Computed values

Mn3TiS6 (space group R3) by HSE06 => computed single-spin-channel band gap 2.14 eV
Sc6AgTe2 (space group Pnma) by r2SCAN => fractional change in magnetic moment per fractional change in volume 3.48, bulk modulus 71.3 GPa
Tl2Pb2US6 (space group C2/m) by r2SCAN+rVV10 => shortest U–S bond length 2.57 Å, shortest Pb–S bond length 2.89 Å, shortest Tl–S bond length 3.08 Å
Mg3NbPt12 (space group P4/mmm) by r2SCAN => average QTAIM atomic volume of Mg 4.9 Å³, average QTAIM atomic volume of Nb 11.3 Å³, average QTAIM atomic volume of Pt 18.2 Å³
CaV2Ga4 (space group I4/mmm) by r2SCAN => C11 177 GPa, C12 67.0 GPa, C13 44.4 GPa, C33 158 GPa, C44 73.4 GPa, C66 86.7 GPa
omega-phase Nb by r2SCAN => lightness in the CIE L*a*b* color space 85, color coordinate a* 1, CIE 1976 b* coordinate 4, C* 4
BaAu3Sn4 (space group P4/mmm) by r2SCAN => absorption cross section per unit volume of a small sphere in water from 400 to 700 nm 16 μm²/μm³, absorption cross section per unit volume of a small sphere in water from 700 to 1350 nm 4.0 μm²/μm³
Fe4CoGa (space group P4/mmm) by r2SCAN => μ_0M 1.99 T, spin polarization of the density of states at the Fermi level -43 %
ordered CaTe0.5Se0.5 (space group R-3m) by r2SCAN+rVV10 => ⟨q_Bader⟩(Ca) 1.49 e, ⟨q_Bader⟩(Te) -1.45 e, ⟨q_Bader⟩(Se) -1.52 e
NdGeBO5 (space group P21/c) by r2SCAN => hole mass 9° off the bc-plane normal 4.0 m0, hole eff. mass (9° from c) 10 m0, b-axis hole mass m_h,b 24 m0
CaSn3S4 (space group Pm) by r2SCAN+rVV10 => shear elastic modulus 21.1 GPa, Young's modulus E 54.6 GPa, Poisson's ratio (μ) 0.29, D_calc 4.53 g/cm^3, bulk modulus 43.3 GPa, elastic anisotropy (universal index) 2.7
MgRu2O6 (space group P321) by r2SCAN => worst-axis ρ_0λ 341 ×10⁻¹⁶ Ω m², spin polarization of the current 30 %